aqueous cleavage of the Si-O bond of Si(CH=CH2)(CH3)2-OSiH3 (a cluster model of a silylated oxide or low-k film) by HF2⁻, 3 additional explicit H₂O, etchant at 1 mol L⁻¹, associative reaction path / ωB97M-V/SMD//B3LYP-D4 (remark: this method missed its lab check; the change with temperature is unreliable) / activation free energy at 80 °C (largest rise from the reactants or any earlier minimum) 85.7 kJ mol⁻¹ / common logarithm of the transition-state theory (TST) rate per bond per second in 1 molar etchant at 80 °C 0.2
breaking of the Si-O bond in a cluster model of SiO2, Si(OH)2F-OSi(OH)3, on reaction with F⁻ in the aqueous phase, no further explicit solvent waters, etchant at 1 M, associative pathway / ωB97M-V/SMD//B3LYP-D4 (remark: this method missed its lab check; the change with temperature is unreliable; with so few waters the barrier may be far off) / activation free energy at 80 °C (largest rise from the reactants or any earlier minimum) 68.2 kJ mol⁻¹ / common logarithm of the transition-state theory (TST) rate per bond per second in 1 molar etchant at 80 °C 2.8
the aqueous cleavage of the Si-N bond of Si(OH)3-NHSiH3 (a cluster model of silicon nitride) by H3PO4, no further explicit waters, etchant at 1 mol/L, associative path / ωB97M-V/SMD//B3LYP-D4 (remark: this method missed its lab check; the change with temperature is unreliable; ωB97M-V's Si-N barriers are far below those from measured etch rates) / activation free energy at 80 °C (largest rise from the reactants or any earlier minimum) 41.2 kJ mol⁻¹ / common logarithm of the transition-state theory (TST) rate per bond per second in 1 molar etchant at 80 °C 6.8 / activation free energy at 160 °C (largest rise from the reactants or any earlier minimum) 56.0 kJ mol⁻¹ / common logarithm of the transition-state theory (TST) rate per bond per second in 1 molar etchant at 160 °C 6.2
aqueous cleavage of the Si-H bond of SiH2(NH2)-H (a cluster model of hydrogen-rich nitride or polysilazane) by F⁻, 3 additional explicit H₂O, etchant at 1 mol L⁻¹, associative reaction path / ωB97M-V/SMD//B3LYP-D4 (remark: this method missed its lab check; the change with temperature is unreliable) / activation free energy at 80 °C (largest rise from the reactants or any earlier minimum) 75.4 kJ mol⁻¹ / common logarithm of the transition-state theory (TST) rate per bond per second in 1 molar etchant at 80 °C 1.7
Si–N bond rupture upon HF attack on the silicon nitride model compound Si(OH)3-NHSiH3 in aqueous media, 4 additional explicit H₂O, etchant at 1 mol L⁻¹, associative reaction path / ωB97M-V/SMD//B3LYP-D4 (remark: this method missed its lab check; the change with temperature is unreliable; ωB97M-V's Si-N barriers are far below those from measured etch rates) / activation free energy at 80 °C (largest rise from the reactants or any earlier minimum) 61.9 kJ mol⁻¹ / common logarithm of the transition-state theory (TST) rate per bond per second in 1 molar etchant at 80 °C 3.7
Al-N bond breaking by acid hydrolysis (H3O⁺, aqueous) in the Al(NH2)2(NH3)-NHAl(NH2)2(NH3) cluster model of AlN, microsolvated by 3 additional H2O, c(etchant) = 1 mol/L, bond hydrolysis / ωB97M-V/SMD//B3LYP-D4 (remark: this method missed its lab check; the change with temperature is unreliable; the metal has fewer neighbors than in many solids, so may react far more easily than its film; the metal may hold too few waters; ωB97M-V's barriers on metals are below measured ones; forms with a further bridge, which can be much lower, were left out) / activation free energy at 80 °C (largest rise from the reactants or any earlier minimum) 53.8 kJ mol⁻¹ / common logarithm of the transition-state theory (TST) rate per bond per second in 1 molar etchant at 80 °C 4.9 / activation free energy at 160 °C (largest rise from the reactants or any earlier minimum) 54.0 kJ mol⁻¹ / common logarithm of the transition-state theory (TST) rate per bond per second in 1 molar etchant at 160 °C 6.4
aqueous cleavage of the Si-Si bond of SiHF-Si on an edge of a ten-atom silicon cage capped with H, as on a (100) face (a cluster model of silicon), by HF2⁻ with NH4⁺, 3 additional explicit water molecules, 1 M preassociated etchant, associative pathway / ωB97M-V/SMD//B3LYP-D4 (remark: this method missed its lab check; the change with temperature is unreliable) / activation free energy at 80 °C (largest rise from the reactants or any earlier minimum) 69.2 kJ mol⁻¹ / log10 of the per-bond transition state theory rate in s⁻¹ at 80 °C with 1 M preformed etchant complex 2.6
Si–Si cleavage step in silicon wet etching by aqueous HF with H3O⁺ (cluster model SiH(SiH3)(OH)-SiH3), 3 additional explicit water molecules, 1 M preassociated etchant, associative pathway / ωB97M-V/SMD//B3LYP-D4 (remark: this method missed its lab check; the change with temperature is unreliable) / activation free energy at 80 °C (largest rise from the reactants or any earlier minimum) 118.7 kJ mol⁻¹ / log10 of the per-bond transition state theory rate in s⁻¹ at 80 °C with 1 M preformed etchant complex -4.7
aqueous etch step in which HF2⁻ breaks the Si-O bond of the Al-silicate cluster SiF3-OAl(OH)2(H2O), 3 additional explicit H₂O, etchant at 1 mol L⁻¹, associative reaction path / ωB97M-V/SMD//B3LYP-D4 (remark: this method missed its lab check; the change with temperature is unreliable; another path, with a much lower barrier, may be taken instead; the metal has fewer neighbors than in many solids, so may react far more easily than its film; the metal may hold too few waters; forms with a further bridge, which can be much lower, were left out) / activation free energy at 80 °C (largest rise from the reactants or any earlier minimum) 44.3 kJ mol⁻¹ / common logarithm of the transition-state theory (TST) rate per bond per second in 1 molar etchant at 80 °C 6.3
aqueous cleavage of the Ga-O bond of Ga(OH)2(H2O)-OIn(OH)2(H2O) (a cluster model of an oxide of In, Ga, Zn or Sn, such as IGZO or ITO) by H2O2 (keeping its O-O bond), 3 additional explicit waters, etchant concentration 1 mol/L, via initial coordination of the entering group to the metal / ωB97M-V/SMD//B3LYP-D4 (remark: this method missed its lab check; the change with temperature is unreliable; the metal has fewer neighbors than in many solids, so may react far more easily than its film; the metal may hold too few waters; ωB97M-V's barriers on metals are below measured ones; forms with a further bridge, which can be much lower, were left out) / activation free energy at 80 °C (largest rise from the reactants or any earlier minimum) 39.0 kJ mol⁻¹ / common logarithm of the transition-state theory (TST) rate per bond per second in 1 molar etchant at 80 °C 7.1
aqueous Si–Si hydrolysis of the silicon model cluster SiF3–SiH2SiH3, pure water, 3 explicit water molecules added, via the associative pathway / ωB97M-V/SMD//B3LYP-D4 (remark: this method missed its lab check; the change with temperature is unreliable) / activation free energy at 80 °C (largest rise from the reactants or any earlier minimum) 94.9 kJ mol⁻¹ / base-10 logarithm of the per-bond Eyring rate (s⁻¹) in neat water at 80 °C -1.2 / activation free energy at 160 °C (largest rise from the reactants or any earlier minimum) 107.9 kJ mol⁻¹ / base-10 logarithm of the per-bond Eyring rate (s⁻¹) in neat water at 160 °C -0.1
aqueous-phase scission of the germanium–silicon bond in GeH2F-SiH3 (a molecular model for SiGe) by HF, reactants plus 3 explicit H2O, etchant conc. 1 M, direct non-adduct route / ωB97M-V/SMD//B3LYP-D4 (remark: this method missed its lab check; the change with temperature is unreliable; ωB97M-V's barriers for Ge and SiGe are far above those from measured etch rates) / activation free energy at 80 °C (largest rise from the reactants or any earlier minimum) 167.6 kJ mol⁻¹ / common logarithm of the transition-state theory (TST) rate per bond per second in 1 molar etchant at 80 °C -11.9
cleavage of the Si–C bond in Si(OH)3-CH3, a molecular model of low-k organosilicate glass, by the HF2⁻ ion in water, 4 additional explicit H₂O, etchant at 1 mol L⁻¹, associative reaction path / ωB97M-V/SMD//B3LYP-D4 (remark: this method missed its lab check; the change with temperature is unreliable) / activation free energy at 80 °C (largest rise from the reactants or any earlier minimum) 164.0 kJ mol⁻¹ / common logarithm of the transition-state theory (TST) rate per bond per second in 1 molar etchant at 80 °C -11.4
wet-etch step in which OH⁻(aq) breaks the Si-Si bond of SiF3-Si(SiH3)(GeH3)2 (cluster model of SiGe), 3 additional explicit H₂O, etchant at 1 mol L⁻¹, associative reaction path / ωB97M-V/SMD//B3LYP-D4 (remark: this method missed its lab check; the change with temperature is unreliable) / activation free energy at 80 °C (largest rise from the reactants or any earlier minimum) 50.2 kJ mol⁻¹ / common logarithm of the transition-state theory (TST) rate per bond per second in 1 molar etchant at 80 °C 5.4
aqueous Si–Si hydrolysis of the silicon model cluster SiF3–SiH2OH, pure water, 3 explicit water molecules added, via the associative pathway / ωB97M-V/SMD//B3LYP-D4 (remark: this method missed its lab check; the change with temperature is unreliable) / activation free energy at 80 °C (largest rise from the reactants or any earlier minimum) 92.5 kJ mol⁻¹ / base-10 logarithm of the per-bond Eyring rate (s⁻¹) in neat water at 80 °C -0.8 / activation free energy at 160 °C (largest rise from the reactants or any earlier minimum) 105.6 kJ mol⁻¹ / base-10 logarithm of the per-bond Eyring rate (s⁻¹) in neat water at 160 °C 0.2
the aqueous cleavage of the Zn-Te bond of Zn(OH)(H2O)2-TeH (a cluster model of ZnTe) by OH⁻, 3 further explicit waters, etchant at 1 mol/L, hydrolysis / ωB97M-V/SMD//B3LYP-D4 (remark: this method missed its lab check; the change with temperature is unreliable; the metal has fewer neighbors than in many solids, so may react far more easily than its film; the metal may hold too few waters; ωB97M-V's barriers on metals are below measured ones) / activation free energy at 80 °C (largest rise from the reactants or any earlier minimum) 37.1 kJ mol⁻¹ / common logarithm of the transition-state theory (TST) rate per bond per second in 1 molar etchant at 80 °C 7.4
aqueous-phase scission of the tantalum–oxygen bond in TaO(OH)2-OTaO(OH)2 (a molecular model for Ta2O5) by HF, no further explicit solvent waters, etchant at 1 M, metal binds the new group first / ωB97M-V/SMD//B3LYP-D4 (remark: this method missed its lab check; the change with temperature is unreliable; the metal has fewer neighbors than in many solids, so may react far more easily than its film; the metal may hold too few waters; ωB97M-V's barriers on metals are below measured ones; forms with a further bridge, which can be much lower, were left out) / activation free energy at 80 °C (largest rise from the reactants or any earlier minimum) 72.1 kJ mol⁻¹ / common logarithm of the transition-state theory (TST) rate per bond per second in 1 molar etchant at 80 °C 2.2
aqueous oxidation of the Si-Si bond of Si(OH)3-SiH2PH2 (a cluster model of phosphorus-doped silicon) by H2O2, 1 M etchant, +3 explicit H2O, multi-step oxidation / ωB97M-V/SMD//B3LYP-D4 (remark: this method missed its lab check; the change with temperature is unreliable) / activation free energy at 80 °C (largest rise from the reactants or any earlier minimum) 116.0 kJ mol⁻¹ / common logarithm of the transition-state theory (TST) rate per bond per second in 1 molar etchant at 80 °C -4.3
the aqueous cleavage of the Hf-N bond of Hf(OH)3-NHHf(OH)3 (a cluster model of the oxidised surface of a nitride of Hf) by HF, 3 further explicit waters, etchant at 1 mol/L, a path on which the metal first binds the new group / ωB97M-V/SMD//B3LYP-D4 (remark: this method missed its lab check; the change with temperature is unreliable; the metal has fewer neighbors than in many solids, so may react far more easily than its film; the metal may hold too few waters; ωB97M-V's barriers on metals are below measured ones; forms with a further bridge, which can be much lower, were left out) / activation free energy at 80 °C (largest rise from the reactants or any earlier minimum) 66.7 kJ mol⁻¹ / common logarithm of the transition-state theory (TST) rate per bond per second in 1 molar etchant at 80 °C 3.0
aqueous-phase scission of the silicon–oxygen bond in Si(OH)2F-OSiH3 (a molecular model for SiO2) by H3PO4, 6 additional explicit H₂O, etchant at 1 mol L⁻¹, associative reaction path / ωB97M-V/SMD//B3LYP-D4 (remark: this method missed its lab check; the change with temperature is unreliable) / activation free energy at 80 °C (largest rise from the reactants or any earlier minimum) 75.2 kJ mol⁻¹ / common logarithm of the transition-state theory (TST) rate per bond per second in 1 molar etchant at 80 °C 1.7 / activation free energy at 160 °C (largest rise from the reactants or any earlier minimum) 92.9 kJ mol⁻¹ / common logarithm of the transition-state theory (TST) rate per bond per second in 1 molar etchant at 160 °C 1.8
aqueous-phase hydrolysis of the Ti-O linkage by water in the Ti(OH)3-OTi(OH)3 cluster representing TiO2, no extra explicit H2O, [etchant] = 1 M, hydrolytic pathway / ωB97M-V/SMD//B3LYP-D4 (remark: this method missed its lab check; the change with temperature is unreliable; the metal has fewer neighbors than in many solids, so may react far more easily than its film; the metal may hold too few waters; ωB97M-V's barriers on metals are below measured ones; forms with a further bridge, which can be much lower, were left out) / activation free energy at 80 °C (largest rise from the reactants or any earlier minimum) 51.7 kJ mol⁻¹ / base-10 logarithm of the per-bond Eyring rate (s⁻¹) in neat water at 80 °C 5.2 / activation free energy at 160 °C (largest rise from the reactants or any earlier minimum) 60.1 kJ mol⁻¹ / base-10 logarithm of the per-bond Eyring rate (s⁻¹) in neat water at 160 °C 5.7
aqueous cleavage of the Sn-O bond of Sn(CH3)(OH)2-OSn(OH)2CH3 (a cluster model of a tin-oxo resist) by HF2⁻ with NH4⁺, 1 M pre-complexed etchant, +3 explicit H2O, new metal-ligand bond forms first / ωB97M-V/SMD//B3LYP-D4 (remark: this method missed its lab check; the change with temperature is unreliable; the metal has fewer neighbors than in many solids, so may react far more easily than its film; the metal may hold too few waters; ωB97M-V's barriers on metals are below measured ones; forms with a further bridge, which can be much lower, were left out) / activation free energy at 80 °C (largest rise from the reactants or any earlier minimum) 32.6 kJ mol⁻¹ / log10 of the per-bond transition state theory rate in s⁻¹ at 80 °C with 1 M preformed etchant complex 8.0
Si-Si bond oxidation of SiF3-Si(SiH3)2GeH3 (SiGe cluster model) by peracetic acid in aqueous solution, 1 M etchant, +3 explicit H2O, multi-step oxidation / ωB97M-V/SMD//B3LYP-D4 (remark: this method missed its lab check; the change with temperature is unreliable) / activation free energy at 80 °C (largest rise from the reactants or any earlier minimum) 53.8 kJ mol⁻¹ / common logarithm of the transition-state theory (TST) rate per bond per second in 1 molar etchant at 80 °C 4.9
the aqueous cleavage of the B-N bond of B(NH2)(OH)-NHB(NH2)2 (a cluster model of boron nitride) by HF, 3 further explicit waters, etchant at 1 mol/L, associative path / ωB97M-V/SMD//B3LYP-D4 (remark: this method missed its lab check; the change with temperature is unreliable; probably overstates the barrier, as another protonated group would leave first) / activation free energy at 80 °C (largest rise from the reactants or any earlier minimum) 45.0 kJ mol⁻¹ / common logarithm of the transition-state theory (TST) rate per bond per second in 1 molar etchant at 80 °C 6.2
tin-oxo resist model compound Sn(CH3)2(OH)-OSn(OH)2CH3 undergoing Sn–O cleavage by H3PO4 in aqueous medium, 3 additional explicit waters, etchant concentration 1 mol/L, via initial coordination of the entering group to the metal / ωB97M-V/SMD//B3LYP-D4 (remark: this method missed its lab check; the change with temperature is unreliable; rough, as its top isn't a saddle; the metal has fewer neighbors than in many solids, so may react far more easily than its film; the metal may hold too few waters; ωB97M-V's barriers on metals are below measured ones; forms with a further bridge, which can be much lower, were left out) / activation free energy at 80 °C (largest rise from the reactants or any earlier minimum) 32.5 kJ mol⁻¹ / common logarithm of the transition-state theory (TST) rate per bond per second in 1 molar etchant at 80 °C 8.1 / activation free energy at 160 °C (largest rise from the reactants or any earlier minimum) 33.9 kJ mol⁻¹ / common logarithm of the transition-state theory (TST) rate per bond per second in 1 molar etchant at 160 °C 8.9
silicon oxidation by aqueous H2O2 in the cluster approximation (Si-Si bond of SiH2(SiH3)-SiH3), 1 M etchant, +2 explicit H2O, multi-step oxidation / ωB97M-V/SMD//B3LYP-D4 (remark: this method missed its lab check; the change with temperature is unreliable) / activation free energy at 80 °C (largest rise from the reactants or any earlier minimum) 127.3 kJ mol⁻¹ / common logarithm of the transition-state theory (TST) rate per bond per second in 1 molar etchant at 80 °C -6.0
Si–N bond rupture upon H3PO4 attack on the silicon nitride model compound SiF3-N(SiH3)2 in aqueous media, no further explicit solvent waters, etchant at 1 M, associative pathway / ωB97M-V/SMD//B3LYP-D4 (remark: this method missed its lab check; the change with temperature is unreliable; ωB97M-V's Si-N barriers are far below those from measured etch rates) / activation free energy at 80 °C (largest rise from the reactants or any earlier minimum) 54.5 kJ mol⁻¹ / common logarithm of the transition-state theory (TST) rate per bond per second in 1 molar etchant at 80 °C 4.8 / activation free energy at 160 °C (largest rise from the reactants or any earlier minimum) 69.5 kJ mol⁻¹ / common logarithm of the transition-state theory (TST) rate per bond per second in 1 molar etchant at 160 °C 4.6
the aqueous cleavage of the Si-O bond of Si(OH)3-OTi(OH)3 (a cluster model of a silicate of Ti) by HF2⁻, 3 further explicit waters, etchant at 1 mol/L, associative path / ωB97M-V/SMD//B3LYP-D4 (remark: this method missed its lab check; the change with temperature is unreliable; the metal has fewer neighbors than in many solids, so may react far more easily than its film; the metal may hold too few waters; forms with a further bridge, which can be much lower, were left out) / activation free energy at 80 °C (largest rise from the reactants or any earlier minimum) 35.6 kJ mol⁻¹ / common logarithm of the transition-state theory (TST) rate per bond per second in 1 molar etchant at 80 °C 7.6
cleavage of the Si–O bond by aqueous HF2⁻ in the Si(OH)2F-OSi(OH)3 cluster model of SiO2, associative path, 1 extra explicit water, 1 M etchant / ωB97M-V/SMD//B3LYP-D4 (remark: this method missed its lab check; the change with temperature is unreliable; with so few waters the barrier may be far off) / activation free energy at 80 °C (largest rise from the reactants or any earlier minimum) 40.5 kJ mol⁻¹ / common logarithm of the transition-state theory (TST) rate per bond per second in 1 molar etchant at 80 °C 6.9
hydrolysis of GeH(OH)2–SiH3 (a cluster mimicking SiGe) at the Ge–Si bond promoted by NH3(aq), 3 additional explicit H₂O, etchant at 1 mol L⁻¹, associative reaction path / ωB97M-V/SMD//B3LYP-D4 (remark: this method missed its lab check; the change with temperature is unreliable; ωB97M-V's barriers for Ge and SiGe are far above those from measured etch rates) / activation free energy at 80 °C (largest rise from the reactants or any earlier minimum) 130.5 kJ mol⁻¹ / common logarithm of the transition-state theory (TST) rate per bond per second in 1 molar etchant at 80 °C -6.4